Computed values

[HSE06] Nb7Ru6B8 in No. 175, Al substituting for B (6-fold site), substituted fraction x = 1/16: ΔE_sub = 1.19 eV
[r2SCAN] ordered Al1.5Ga0.5GeO5 in No. 8: average distance d_avg from Ga to the 6 nearest atoms = 1.991 angstrom, average distance d_avg from Al to the 6 nearest atoms = 1.929 angstrom
[r2SCAN+rVV10] ordered Ga0.5Al0.5N in No. 160, C substituting for N (next to 1 Al and 3 Ga), substituted fraction x = 1/16: ΔE_sub = 4.08 eV
[r2SCAN] Nb2TaMo3W3 in Cm: mass density = 13.57 g/cm3, mean distance to the closest neighbouring atom = 2.753 angstrom, lattice constant a = 13.18 angstrom, b lattice parameter = 4.523 angstrom, unit cell dimension c = 5.311 angstrom, β (conventional cell) = 111.2 °
[LDA] Ti4Nb4Ir in No. 139, (110) surface, 13.6 Å thick: calculated E_gap = 0.00 eV
[MS0] AuAg2 in No. 71, (100) surface, 10.0 Å thick (remark: doubtful): density of states within about 0.2 eV of the Fermi energy = 0.249 states/eV per atom
[optB88-vdW] Hf6NiTe2 in No. 157: density of states within about 0.4 eV of the Fermi energy = 0.633 states/eV per atom
[HSE06] HfZrMoZn in No. 216, (110) surface, 7.0 Å thick (remark: doubtful: it includes the strain energy of another functional's geometry): surface formation energy = 2.00 J/m^2
[HISS] Ti2Au2C in R-3m, (10-11) surface, 10.5 Å film: work function = 3.75 eV
[PBEsol] Al6PAs5 in No. 5, (100) surface, 6.0 Å thick: ionisation energy = 5.47 eV
[HSE06] ordered Zr0.5Ti0.5I2, vanadium substituting for Zr in a sheet, substituted fraction x = 1/6: calculated largest spacing between adjacent energy levels near the Fermi level = 0.929 eV, calculated occupied-unoccupied gap = 0.929 eV, net μ_spin per cell = 3 Bohr magnetons, largest single-site spin moment (m_max) = 2.645 Bohr magnetons
[HISS] MgCu2Zn4 in No. 166, (10-11) surface, 10.8 Å thick (remark: doubtful: it includes the strain energy of another functional's geometry): surface formation energy = 1.03 J/m^2
[PET-MAD-S 1.6 (machine-learned potential)] CaAg2GeF8 in No. 65 (remark: without LO-TO splitting): highest optical phonon frequency at Γ = 595 cm⁻¹
[PBEsol] ScHf2Zr4 in No. 166, (10-11) surface, 8.2 Å thick: work function = 3.79 eV
[optB86b-vdW] Mg4IrRh3 in No. 166, neutral Ir vacancy, 32 atoms/cell: density of states within about 0.4 eV of the Fermi energy = 0.787 states/eV per atom
[rVV10] SnPt3S5Te3 in No. 1: lattice constant a = 3.841 angstrom, b lattice parameter = 6.581 angstrom, unit cell dimension c = 11.56 angstrom
[PET-OMAD-S (machine-learned potential)] MoPd5 in No. 189 (remark: without LO-TO splitting): highest optical phonon frequency at Γ = 232 cm⁻¹
[LDA] MAX-phase Ti2GaN, Hf substituting for Ti, substituted fraction x = 1/16 (remark: doubtful: it includes the strain energy of another functional's geometry): ΔE_sub = 0.38 eV
[HISS] TaNb2WCo8 in No. 156, Zr substituting for Nb (next to 12 Co, 1 Nb and 3 W), substituted fraction x = 1/6: density of states within about 0.4 eV of the Fermi energy = 0.702 states/eV per atom
[HSE03+SOC] Ca3AlO in No. 221: density of states within about 0.4 eV of the Fermi energy = 0.438 states/eV per atom
[HSE06] MgZrRhIn in No. 216, Sc substituting for Zr, substituted fraction x = 1/16: ΔE_sub = 0.27 eV
[HSE06] Hf2CoAl8 in Cmmm, In substituting for Al (site 1 of 3), 1 in 24: density of states within about 0.4 eV of the Fermi energy = 0.290 states/eV per atom
[PBEsol0] Pb3Hf2SnO9 in P3m1: calculated largest spacing between adjacent energy levels near the Fermi level = 4.854 eV, calculated occupied-unoccupied gap = 4.854 eV
[rev-vdW-DF2] MnPdTe2 in No. 160: density of states within about 0.4 eV of the Fermi energy = 0.532 states/eV per atom, spin polarization near the Fermi level = 21.76 %, largest single-site spin moment (m_max) = 3.566 Bohr magnetons